Simulation summary

## IrAl (Pm-3m, No. 221), Br trapped at a vacancy of Al
RPBE on rescaled r²SCAN geometries results
remark: not checked against measurements; the real crystal is probably full of vacancies, unlike this ideal one; the small cell strains the interstitial, raising its energy
log10 of the vacancies per host atom needed to trap half of the Br (100 °C): -68.4
log10 of the vacancies per host atom needed to trap half of the Br (400 °C): -37.8
log10 of the vacancies per host atom needed to trap half of the Br (800 °C): -23.5

## Ti5Si3 (P63/mcm, No. 193), Br trapped at a vacancy of Ti, most stable of the nonequivalent Ti vacancy sites
r²SCAN+rVV10 on rescaled r²SCAN geometries results
remark: not checked against measurements; includes the vacancy's move to another kind of site
log10 of the vacancies per host atom needed to trap half of the Br (100 °C): -6.2
log10 of the vacancies per host atom needed to trap half of the Br (400 °C): -4.2
log10 of the vacancies per host atom needed to trap half of the Br (800 °C): -3.2